DFT results

tetragonal Ta4Ru3Al (P4/mmm); PBEsol; bulk modulus K: 214 GPa
monoclinic PtAl7 (P2/m); PBEsol; bulk modulus K: 107 GPa
tetragonal CaNi2Sn2O7 (I4/mmm); SevenNet-0 (machine-learned potential) (remark: not the ground state); bulk modulus K: 151 GPa
monoclinic Na3Ir3Se5S (Cm); PBEsol; bulk modulus K: 62 GPa
TiCo5 (P-62m); PET-OMat-S (machine-learned potential); bulk modulus K: 167 GPa
tetragonal TaTi3C2N2 (P4/mmm); PBEsol; bulk modulus K: 304 GPa
Al8P7As (R3m); PET-OMAD-S (machine-learned potential); bulk modulus K: 81 GPa
tetragonal WMo2Pt (P4/mmm); LDA; bulk modulus K: 314 GPa